Calculated properties

Compound & Symmetry & System & Theory & Remark & Result \\
\hline
columbium & Im-3m & sheared along [11-1] on (112), cell otherwise free to relax & r2SCAN & the structure may change to another form before the highest stress; past the first instability in r2SCAN & lowest phonon frequency at 31.5% shear strain (small-supercell wavevectors, translational modes excluded, negative if imaginary) 0.99 THz; lowest phonon frequency at 38.5% shear strain (small-supercell wavevectors, translational modes excluded, negative if imaginary) -1.58 THz \\
zirconium(IV) carbide & Fm-3m & sheared along [110] on (001), cell otherwise free to relax & r2SCAN & - & lowest phonon frequency at 24.5% shear strain (small-supercell wavevectors, translational modes excluded, negative if imaginary) 1.82 THz \\